With HSE06@PBE, we obtain for tetragonal Zn3S2Se (I-4m2) (-1.5% biaxial strain in the (001) plane) a calculated widest gap near the Fermi level of 2.935 eV and a calculated gap between filled and empty levels of 2.935 eV.